First-principles data

formula & space group & method & remark & result \\
\hline
RbSrMg4 & F-43m & mBEEF & doubtful & density of states within about 0.2 eV of the Fermi level 0.786 states/eV per atom \\
Y6LuScO2 & Fm-3m & rev-vdW-DF2 & - & density of states within about 0.2 eV of the Fermi level 1.212 states/eV per atom \\
Li$_2$GaAlO$_4$ & I$\bar{4}$ & DFT-PBEsol & - & bulk modulus 96 GPa \\
RhRu & Pm-3m & DFT-PBEsol & - & net moment 0.24 μB/atom \\
Ta$_2$Nb$_2$S$_7$Se & P3m1 & rVV10 & - & density of states within about 0.4 eV of the Fermi level 0.533 states/eV per atom; shear modulus (Hill average) 29.66 GPa; Young's modulus (Hill average) 73.36 GPa; elastic constant C11 145.9 GPa; elastic constant C12 30.69 GPa; elastic constant C13 15.63 GPa \\
Nb$_4$Pt & C2/m & DFT-PBEsol & - & elastic Debye temperature 338.8 K \\
ScGaAu$_2$O$_6$ & P2/m & DFT (LDA) & doubtful: it includes the strain energy of another functional's geometry & energy of mixing from ScAuO3 and GaAuO3 in the Cmmm structure 12.09 meV/atom \\
Sr$_2$CuAl & R3m & hybrid DFT (HSE06) & - & lowest optical phonon at the zone centre (negative if imaginary) 68.45 cm⁻¹ \\